Computed values

DFT-r2SCAN gives a (100)-oriented surface of tetragonal Cu2 Mg1 Mn1 S4 (space group I-42m) (10.6 Å thick) a magnetic moment per atom of 0.50 μB per atom.
HISS gives a slab model of the (10-10) surface of Al3 Pd1 Si2 Y3 (roughly 12 angstroms thick, using the ordered phase's crystallographic axes, outermost yttrium atoms replaced by gadolinium) a magnetic moment per atom of 0.78 μB per atom.
DFT-PBEsol predicts that hexagonal Co3 Ir2 Y1 (space group P6/mmm) has a magnetic moment per atom of 0.83 μB per atom.
DFT-HSE06 predicts that monoclinic Co1 Mn4 Pt1 (space group P21/m) has a magnetic moment per atom of 3.19 μB per atom.
DFT-r2SCAN predicts that a (11-20)-oriented surface of trigonal Co3 Ni2 Rh1 (space group P3m1) (5.1 Å thick) has a magnetic moment per atom of 1.41 μB per atom.
DFT (LDA) gives a (110)-oriented surface of tetragonal Mn5 Nb4 Zr1 (space group P4/mmm) (4.3 Å thick) a magnetic moment per atom of 0.50 μB per atom.
DFT-HSE06 gives the (110) surface of Mg3Gd (space group Fm-3m) (7.7 Å film) (remark: not the ground state) a magnetic moment per atom of 2.04 μB per atom.
DFT-HSE06 gives a (001)-oriented surface of orthorhombic Fe1 Ni2 (space group Cmcm) (8.7 Å thick) (remark: doubtful: the cells may be in different spin or electronic states, so their differences needn't come from the stated change) a magnetic moment per atom of 1.60 μB per atom.
DFT-r2SCAN gives a (010)-oriented surface of orthorhombic F4 Ir1 (space group Fdd2) (9.5 Å thick) a magnetic moment per atom of 0.40 μB per atom.
r²SCAN+rVV10 gives trigonal Co1 Ni2 Si4 V2 (space group P3m1) a magnetic moment per atom of 0.17 μB per atom.
DFT-HSE06 gives the (110) surface of MoGaO3 (space group C2/c) (13.4 Å film) (remark: not the ground state) a magnetic moment per atom of 0.40 μB per atom.
DFT-PBEsol predicts that the (110) surface of WCo5Al4 (space group P4/mmm) (3.9 Å film) has a magnetic moment per atom of 0.29 μB per atom.
DFT-PBEsol predicts that cubic ordered PuAs0.75P0.25 (space group Pm-3m) has a magnetic moment per atom of 2.49 μB per atom.
DFT-HSE06 predicts that a two-dimensional (2D) nanosheet of monoclinic Mn1 P1 Se4 (space group C2/m) (2-layer slab) has a magnetic moment per atom of 0.40 μB per atom.
PBEsol+SOC gives tetragonal Mg1 Nd2 Ni2 (space group P4/mbm) a magnetic moment per atom of 1.37 μB per atom.
DFT-PBEsol predicts that a slab model of the (010) surface of Co1 Ir1 (~8 Å slab cut parallel to {0001} of the hexagonal parent structure, with Ru occupying the outermost Co sites) (remark: doubtful) has a magnetic moment per atom of 0.17 μB per atom.